compound, case, functional, remark, result
gas-phase ligand exchange Ir(acac)(cod) + TiCl4 → Ir(cod)Cl + Ti(acac)Cl3, "acac: acetylacetonate, cod: 1,5-cyclooctadiene", ωB97M-V//ωB97X-D3(BJ), not checked against measurements, "transition-state enthalpy at 298 K (relative to the separated reactants, singlet path, step 1 of 2) -26.7 kJ/mol"
"near-interface V_P at the Al2O3/InP(001) interface, In-terminated", "7.9 Å into the InP from interface 2, the lower cation-terminated (001) face of InP against Al2O3, at a site bonded to 4 In", TASK, one site in one model; a metastable level in HSE06; the same calculation in HSE06 missed its lab check, transition level above valence band of InP (+3/+2) 0.13 eV; transition level above valence band of InP (+1/0) 0.90 eV; transition level above valence band of InP (0/-1) 0.64 eV
shorted capacitor of polar (Pca21) Hf0.5Zr0.5O2 (001) on Ti-ended TiN(111) and under Ta(110), "8 cation planes thick, ordered alloy, rock-salt TiN and bcc Ta strained to fit the film, abrupt single-domain model, polarization counted from cubic fluorite, polarized away from the top interface", HSE06 band edges on the r2SCAN+rVV10 line-up, this method missed its lab check; the film became distorted at an interface, electron barrier (interface that the polarization points away from) 1.47 eV; electron barrier (interface that the polarization points toward) 0.82 eV; hole barrier (interface that the polarization points away from) 4.26 eV; hole barrier (interface that the polarization points toward) 4.91 eV
reaction CH3NC(CH2)NCH2* → CH3NC(CH2)N* + CH2* on Al/Cu-terminated θ-CuAl2(101), -, rev-vdW-DF2, not checked against measurements, reaction energy (each species adsorbed separately) -0.27 eV